| formula | system | method | remark | chemical shift of the O K absorption edge onset vs. the same atom with the defect absent [eV] | shift of the intensity-weighted mean energy of the O K-edge absorption vs. the same atom with the defect absent [eV] |
|---|---|---|---|---|---|
| amorphous InGaZnO4 quenched at 3 K/ps | O atom (of a hydroxyl; neighbours In at 2.22 Å (which has 6 O), In at 2.25 Å (6 O), Zn at 2.32 Å (5 O); H at 0.976 Å; 0.98 Å from the defect) at interstitial H (charge +1; as a hydroxyl; nearest metals Zn at 2.3 Å, In at 2.7 Å, In at 2.7 Å, In at 2.8 Å and Zn at 3.0 Å) | r2SCAN with a full core hole | such values missed their lab check; a learned potential made the glass | 1.81 | 0.56 |